## hafnon (HfSiO4), Be_Si center
hybrid DFT (HSE06) results
zero-phonon energy for electron capture at a centre of charge -1: 5.54 eV
Franck–Condon relaxation energy on electron trapping by the -1 charge state: 1.48 eV
mean phonon energy of the q → q − 1 electron-capture transition with q = -1: 64 meV
lower-bound estimate of the Huang–Rhys parameter S for electron trapping in charge state -1: 23.3
configuration-coordinate crossing-point barrier for electron capture by the -1 charge state: 2.78 eV
peak photon energy emitted if electron capture by the -1 charge state is radiative: 4.06 eV

## a shorted capacitor of wurtzite Al0.86B0.14N (0001) between Ir(111) electrodes, 8 cation planes thick, ordered alloy with zigzag chains of the rarer cation, fcc Ir strained to fit the film, abrupt single-domain model
r2SCAN+rVV10 results
remark: not checked against measurements
P⊥ (E = 0, mid-film structure, vs. layered hexagonal): 136.3 μC/cm²
displacement field D in the middle of the film: 134.6 μC/cm²
out-of-plane strain ε33 at the film's midplane (reference: bulk at the same in-plane lattice): -0.1 %
mean out-of-plane polar shift between the cation and anion sublattices in the bulk: 0.56 Å